{"compound": "Zr₂OsCo₃", "space_group": "R-3m", "method": "GGA-PBEsol", "remark": "doubtful: it includes the strain energy of another functional's geometry", "formation enthalpy [eV atom⁻¹]": -0.34}
{"compound": "FeCoPtNi", "space_group": "Pmmm", "method": "PET-OMat-S (machine-learned potential)", "formation enthalpy [eV atom⁻¹]": -0.15}
{"compound": "YAl₃O₆", "space_group": "R3", "method": "GW (G0W0@PBE)", "computed E_gap [eV]": 7.29}
{"compound": "YCu₂Er", "space_group": "Fm-3m", "method": "PBE+U", "net magnetization [μB per atom]": 0.75}
{"compound": "hexagonal CdTe", "system": "started as wurtzite", "experimental value": "CdTe (ZnS type, F-43m): formation enthalpy -24.33 kcal/mol (298 K)", "method": "r²SCAN", "formation enthalpy [eV atom⁻¹]": -0.56}
{"compound": "LaScB₂O₆", "space_group": "R-3", "system": "+1.5% uniaxial strain along [11-20], other dimensions held", "method": "r²SCAN", "computed E_gap [eV]": 5.19}
{"compound": "YScO₃", "space_group": "R-3", "method": "r²SCAN", "bulk elastic modulus [GPa]": 165}
{"compound": "GaAlPBi", "space_group": "Ima2", "method": "PET-OMat-S (machine-learned potential)", "average volume per atom [Å3/atom]": 26.7}
{"compound": "HfNbCN", "space_group": "P3m1", "method": "GGA-PBE", "mass density [g/cm^3]": 10.69, "mean NN distance [angstrom]": 2.241, "unit cell dimension a [angstrom]": 3.130, "c lattice constant [angstrom]": 5.444, "mean bond length between the Nb site and its 6 nearest neighbours [angstrom]": 2.240}
{"compound": "KYSn₂O₆", "space_group": "Fm-3m", "method": "AM05", "remark": "doubtful: it includes the strain energy of another functional's geometry", "formation enthalpy [eV atom⁻¹]": -1.85}
{"compound": "AlSb", "system": "+3% biaxial strain in the (111) plane", "experimental value": "unstrained AlSb (F-43m): electron mass 0.39 m_e (300 K)", "method": "GGA-PBE", "electron effective mass [mₑ]": 0.16}
{"compound": "GaTe", "system": "2D sheet", "method": "HSE06@PBE", "electron affinity [eV]": 3.19}
{"compound": "CdHgS₂", "space_group": "R3m", "system": "-1.2% biaxial strain in the (0001) plane", "method": "r²SCAN", "average volume per atom [Å3/atom]": 25.5}
{"compound": "BaCaHf2O6", "space_group": "P4/mmm", "method": "GGA-PBEsol", "Hill-averaged shear modulus GH [GPa]": 95.16, "VRH-averaged elastic modulus E [GPa]": 241.6, "second-order elastic constant C11 [GPa]": 362.1, "second-order elastic constant C12 [GPa]": 85.52, "second-order elastic constant C13 [GPa]": 77.75}
{"compound": "Ti₂MoPtSi₄", "space_group": "Pm", "method": "SCAN", "remark": "doubtful: it includes the strain energy of another functional's geometry", "formation enthalpy [eV atom⁻¹]": -0.47}
{"compound": "NiWO₄", "space_group": "Cmmm", "system": "no spin", "method": "r²SCAN", "remark": "doubtful", "density of states within about 0.4 eV of the Fermi energy [states/eV per atom]": 0.563}